Computed values

Compound & Space group & Case & Method & Remark & Result & lab value \\
\hline
InAlPAs & Pm, monoclinic & uniaxial strain ∥ [010]: +3% & DFT (r2SCAN) & - & lattice constant a 7.010 Å; lattice constant b 4.208 Å; lattice constant c 9.972 Å; density 4.195 g/cm³; mean distance to the nearest neighbour 2.461 Å; shortest distance from P to its first shell of neighbours 2.373 Å & - \\
ZrWS4 & P-6m2 & +2% biaxial strain in the (0001) plane & PBE+D3(BJ) & - & lattice constant a 3.395 Å; lattice constant c 11.98 Å; density 5.601 g/cm³; mean distance to the nearest neighbour 2.501 Å; shortest distance from S to its first shell of neighbours 2.465 Å; longest distance from S to its first shell of neighbours 2.536 Å & - \\
LiNbO$_3$ (lithium niobium oxide) & C2/m, monoclinic & uniaxial strain ∥ [100]: -1.6% & DFT-PBEsol & - & lattice constant a 4.940 Å; lattice constant b 9.679 Å; lattice constant c 5.033 Å; density 4.169 g/cm³; mean distance to the nearest neighbour 1.965 Å; shortest distance from Li to its first shell of neighbours 2.049 Å & unstrained LiNbO3 (trigonal 3m, R3c): density = 4.64 g/cm³ (single crystal) \\
SrSnS$_3$ (strontium tin sulfide) & R3m, rhombohedral & under an applied pressure of 1.5 GPa & rev-vdW-DF2 & - & lattice constant a 4.022 Å; lattice constant c 25.14 Å; density 4.278 g/cm³; mean distance to the nearest neighbour 2.744 Å; shortest distance from Sr to its first shell of neighbours 2.807 Å; longest distance from Sr to its first shell of neighbours 3.063 Å & - \\
InGa$_2$Al$_3$N$_6$ (indium gallium aluminum nitride) & Cm, monoclinic & - & DFT-PBEsol & - & lattice constant a 5.552 Å; lattice constant b 9.603 Å; lattice constant c 5.171 Å; density 5.050 g/cm³; mean distance to the nearest neighbour 1.920 Å; β of the conventional cell 90.05 ° & - \\
AlVGeN & P$\bar{6}$m2, hexagonal & under an applied pressure of 1.5 GPa & rev-vdW-DF2 & - & lattice constant a 2.903 Å; lattice constant c 15.89 Å; density 4.713 g/cm³; mean distance to the nearest neighbour 2.342 Å; mean distance from the V site to its 3 nearest neighbours 1.870 Å & - \\
InGaSe2 & - & sheet & DFT (r2SCAN) & - & lattice constant a 3.894 Å; mean distance to the nearest neighbour 2.562 Å; height between the outermost atoms 5.070 Å & - \\
O3-NaCrO2 & R-3m & -1% uniaxial strain along [1-100] & DFT-PBEsol & not the ground state & lattice constant a 2.965 Å; lattice constant c 15.81 Å; density 4.399 g/cm³; mean distance to the nearest neighbour 2.084 Å; shortest distance from Cr to its first shell of neighbours 1.997 Å; longest distance from Cr to its first shell of neighbours 2.006 Å & unstrained NaCrO2 (O3, R-3m): a = 2.96, c = 15.94 Å \\